PtZn2 (Pnma) | r2SCAN | average volume of platinum atoms by Bader partitioning 19.6 Å^3 | average volume of zinc atoms by Bader partitioning 11.5 Å^3
CsRb2AlS3 (C2/m) | r²SCAN+rVV10 | average volume of cesium atoms by Bader partitioning 39.3 Å^3 | average volume of rubidium atoms by Bader partitioning 28.9 Å^3 | average volume of aluminum atoms by Bader partitioning 5.3 Å^3 | average volume of sulfur atoms by Bader partitioning 38.9 Å^3